{"compound": "FeNiCl₄", "space_group": "Imma, orthorhombic", "method": "PBE", "E_f [eV per atom]": -0.7}
{"compound": "VIrO₄", "space_group": "P2₁2₁2, orthorhombic", "method": "r²SCAN", "E_f [eV per atom]": -1.7}
{"compound": "AsPO₄", "space_group": "Pnma, orthorhombic", "method": "r2SCAN+rVV10", "E_f [eV per atom]": -1.9}
{"compound": "Ni₃KP", "space_group": "I4mm, tetragonal", "method": "r2SCAN+rVV10", "E_f [eV per atom]": 0.0}
{"compound": "LiH₃F₄", "space_group": "Cmc2₁, orthorhombic", "method": "r²SCAN", "E_f [eV per atom]": -2.0}
{"compound": "SnAuLi", "space_group": "F4̄3m, cubic", "method": "r²SCAN", "E_f [eV per atom]": -0.4}
{"compound": "majindeite (Mo₃Mg₂O₈)", "method": "r²SCAN", "E_f [eV per atom]": -2.4}
{"compound": "Eu₃O₃Br₂", "space_group": "P4/nmm, tetragonal", "method": "PBE", "E_f [eV per atom]": -2.7}
{"compound": "Ni3CoO4", "space_group": "Pm-3m", "method": "r2SCAN+U", "E_f [eV per atom]": -1.2}
{"compound": "ZrHfBa₂O₆", "space_group": "Fm3̄m, cubic", "method": "r2SCAN+U", "E_f [eV per atom]": -3.7}
{"compound": "FeNiO₃", "space_group": "R3, rhombohedral", "method": "r²SCAN", "E_f [eV per atom]": -1.4}
{"compound": "CrAs", "space_group": "P6₃/mmc, hexagonal", "method": "PBE", "E_f [eV per atom]": -0.2}
{"compound": "Ga₄Au₅Co₃", "space_group": "P4/mmm, tetragonal", "method": "r²SCAN", "E_f [eV per atom]": -0.1}
{"compound": "MgOHBr", "space_group": "P6₃mc, hexagonal", "method": "r2SCAN+D3", "E_f [eV per atom]": -1.8}
{"compound": "ScZr8Cd", "space_group": "P21/m", "method": "r²SCAN", "E_f [eV per atom]": 0.0}
{"compound": "LiNi3AlO5", "space_group": "C2/m", "method": "r2SCAN+U", "E_f [eV per atom]": -1.9}
{"compound": "Pd₂TbGe", "space_group": "Pnma, orthorhombic", "method": "PBE", "E_f [eV per atom]": -0.9}
{"compound": "LaCuGa", "space_group": "Pnma", "method": "LDA", "E_f [eV per atom]": -0.5}
{"compound": "Bi₃Cd₂Na₃", "space_group": "Cmcm, orthorhombic", "method": "LDA", "E_f [eV per atom]": -0.2}
{"compound": "Cd₅Pt₂Gd", "space_group": "Pmmn, orthorhombic", "method": "r²SCAN", "E_f [eV per atom]": -0.5}
{"compound": "Ca2MnSbO6", "space_group": "P-1", "method": "r2SCAN+U", "E_f [eV per atom]": -2.5}
{"compound": "ZnBa₂B₆O₁₂", "space_group": "P1̄, triclinic", "method": "r²SCAN", "E_f [eV per atom]": -2.7}
{"compound": "CaCl₂", "space_group": "P3̄m1, trigonal", "method": "r2SCAN+rVV10", "E_f [eV per atom]": -2.8, "measured": "CaCl2 (Pnnm): formation enthalpy -190 kcal/mol"}
{"compound": "RbCs₃Te", "space_group": "Pm3̄m, cubic", "method": "PBE", "E_f [eV per atom]": -0.5}